First-principles data

When monoclinic Na2PdPtIn (#10) is calculated with r2SCAN+rVV10, the energy of formation is -0.3 eV per atom.
We ran r2SCAN meta-GGA on orthorhombic Sr3Bi2O (#55) and found that its net moment is 0.0 μB per atom.
When the (0001) trigonal Rh3Ge2 surface (#164) is calculated with r2SCAN meta-GGA, the surface energy is 1.5 J/m².
When cubic YScCu4 (#216) is calculated with r2SCAN meta-GGA, the density is 6.79 g/cm³, the energy above competing phases is 78 meV/atom, the cohesive energy is 4.12 eV/atom and the states at Fermi level is 0.83 per eV per atom.
We ran r2SCAN meta-GGA on cubic Zr3Ni2Zn (#227) (remark: the magnetic order is undecided) and found that its net moment is 0.2 μB per atom.
When the (001) orthorhombic HfGeSi surface (#63) is calculated with r2SCAN meta-GGA, the surface energy is 1.3 J/m².
We ran r2SCAN meta-GGA on orthorhombic LiAlO2 (#59) and found that its net moment is 0.0 μB per atom.
When the (210) orthorhombic CuTaN2 surface (#33) is calculated with r2SCAN meta-GGA, the surface energy is 1.3 J/m².